## monoclinic Ga2O3, (Fe_{Ga} + Zn_{Ga}) complex, S = 3/2 center of charge +1 and roughly C1 symmetry, on one Ga site coordinated by 4 O at 1.84 Å on average and another by 6 O at 2.00 Å on average
PBEsol on HSE06 geometries results
remark: the ground state is unsure
summed spin population Σρ(Fe): 2.14 electrons
summed spin population Σρ(Ga): 0.03 electrons
summed spin population Σρ(O): 0.80 electrons
summed spin population Σρ(Zn): 0.02 electrons